Task: estimate the r2SCAN+rVV10 result for monoclinic VMoS4F (space group C2/m).
Answer: density 3.80 g/cm³, energy above competing phases 84 meV/atom, cohesive energy 4.73 eV/atom and states at Fermi level 0.13 per eV per atom

Q: What does r2SCAN+rVV10 give for cubic Y4Sb3As (space group Pm-3m)?
A: The magnetic moment is 0.0 μB per atom.

Task: estimate the r²SCAN result for monoclinic Nb4MnFeGe (niobium manganese iron germanide) (space group P2/m).
Answer: magnetic moment 0.0 μB per atom

Task: estimate the r²SCAN result for tetragonal Fe2Al2Si3 (iron aluminum silicide) (space group P42/n).
Answer: density 4.17 g/cm³, energy above competing phases 74 meV/atom and cohesive energy 4.54 eV/atom

Q: What does r2SCAN+rVV10 give for orthorhombic MnCoAsF (space group Pmmn)?
A: The formation energy is -1.1 eV per atom.

Task: estimate the r²SCAN result for rhombohedral Al3B (aluminum boride) (space group R-3m).
Answer: magnetic moment 0.0 μB per atom

Q: What does r²SCAN give for trigonal ScMo2N3 (scandium molybdenum nitride) (space group P31)?
A: The formation energy is -1.1 eV per atom.

Task: estimate the r²SCAN result for tetragonal MnGaAs2 (manganese gallium arsenide) (space group I-42d).
Answer: bulk modulus 64 GPa

Q: What does r²SCAN give for tetragonal intermetallic Co4Ni4Pd (space group I4/mmm)?
A: The density is 9.56 g/cm³, the energy above competing phases is 50 meV/atom, the cohesive energy is 4.60 eV/atom and the states at Fermi level is 0.86 per eV per atom.

Q: What does PBEsol give for orthorhombic In5Si2 (indium silicide) (space group Cmcm)?
A: The density is 6.18 g/cm³ and the states at Fermi level is 0.35 per eV per atom.

Task: estimate the r²SCAN result for Ta3Nb3Ir22 (space group R3).
Answer: largest atomic moment 0.34 μB, magnetisation 0.00 T, size of the spin polarisation at Fermi level 0.00 % and lead of parallel spins over the best other order -4 meV per magnetic atom

Q: What does AMSET (on r2SCAN's bands) give for hexagonal Ga5AlAs6 (gallium aluminum arsenide) (space group P63cm) (light: sun, lifetime: 1, gap: HSE06, bands: semilocal)?
A: The mobility of electrons in the cell is 3685.1 cm²/(V s) and the mobility of holes in the cell is 229.6 cm²/(V s).

Task: estimate the r2SCAN+U+rVV10 result for CuZn9O10 (space group P1).
Answer: bulk modulus 149 GPa

Q: What does r²SCAN give for orthorhombic FeSi2 (iron silicide) (space group Pnma)?
A: The magnetic moment is 0.0 μB per atom.

Task: estimate the r2SCAN+rVV10 result for triclinic Sc7Zr2S11 (scandium zirconium sulfide) (space group P-1).
Answer: volume 19 Å³ per atom

Task: estimate the r²SCAN result for Mn2Ga2AlSi (space group Pmm2) (remark: the magnetic order is undecided).
Answer: largest atomic moment 2.85 μB, magnetisation 0.00 T, size of the spin polarisation at Fermi level 0.00 % and lead of parallel spins over the best other order -169 meV per magnetic atom

Task: estimate the r²SCAN result for orthorhombic Ca2Au2O3 (calcium gold oxide) (space group Cmcm).
Answer: volume 16 Å³ per atom

Task: estimate the the relaxation of a second structure type (r2SCAN) result for hexagonal GeS (space group P63mc).
Answer: computed change of the functional's gap to the rock-salt form -2.12 eV and change of volume to the rock-salt form -32.7 %

Task: estimate the r²SCAN result for the (-112) surface plane of triclinic Ti5Cr2C7 (titanium chromium carbide) (space group P-1).
Answer: surface energy 1.5 J/m²

Task: estimate the r²SCAN result for the (11-20) surface plane of hexagonal intermetallic YCo (space group P63/mmc).
Answer: surface energy 1.5 J/m²

Task: estimate the an optimally tuned hybrid (PBE-based) result for calciborite (CaB2O4) (space group Pccn).
Answer: computed excess of the least direct gap over the band gap, by the optimally tuned hybrid 0.00 eV, tuned share of exact exchange at short range 35.9 % and spread of the Wannier function that it's tuned on 0.85 Å²

Q: What does r²SCAN give for tetragonal intermetallic CoPb (space group P4/nmm) (remark: the magnetic order is undecided)?
A: The largest atomic moment is 1.95 μB, the magnetisation is 0.49 T, the size of the spin polarisation at Fermi level is 33 % and the lead of parallel spins over the best other order is 0.0 meV per magnetic atom.

Q: What does r2SCAN+rVV10 give for cubic Al4SbAs3 (space group P-43m)?
A: The volume is 24 Å³ per atom.

Q: What does DD-RSH-CAM with spin-orbit coupling give for tetragonal NbPO5 (space group P42/m)?
A: The computed band gap is 4.2 eV.